Calculated properties

| formula | symmetry | method | remark | energy relative to the I-4m2 structure [meV/atom] |
|---|---|---|---|---|
| SnGe | P6_3mc, #186 | LAK | - | -381.2 |
| PbSi | Fm-3m, #225 | RPBE | doubtful: it includes the strain energy of another functional's geometry | -19.29 |
| zinc-blende SiGe | F-43m, #216 | DFT-PBE | - | -296.4 |
| SiGa | P6_3mc, #186 | SCAN | doubtful: it includes the strain energy of another functional's geometry | -29.66 |